First-principles data

r2SCAN+U gives AgCoF3 (space group R-3c) an average electron effective mass of 0.48 m₀.
r2SCAN gives MgP (space group P42/mnm) an average electron effective mass of 0.33 m₀.